interstitial H in amorphous In-Ga-Zn oxide (In:Ga:Zn = 2:1:2), mean over sites
functional: r2SCAN + transition-state theory
remark: a learned potential made the glass; not checked against measurements; leaves out hops that are too fast for the theory, which lowers the mean
order of magnitude (log10) of the per-second rate at which the proton moves to another O by its lowest-barrier hop at 400 °C, charge state +1: 8.3

interstitial H in amorphous Ga-Sn-Zn oxide (Ga:Sn:Zn = 1:2:4), mean over sites
functional: DD-PBE0 + transition-state theory with r2SCAN prefactors
remark: a learned potential made the glass; not checked against measurements
order of magnitude (log10) of the per-second rate at which the proton moves to another O by its lowest-barrier hop at 100 °C, charge state +1: 4.1
order of magnitude (log10) of the per-second rate at which the proton moves to another O by its lowest-barrier hop at 250 °C, charge state +1: 6.6
order of magnitude (log10) of the per-second rate at which the proton moves to another O by its lowest-barrier hop at 400 °C, charge state +1: 8.1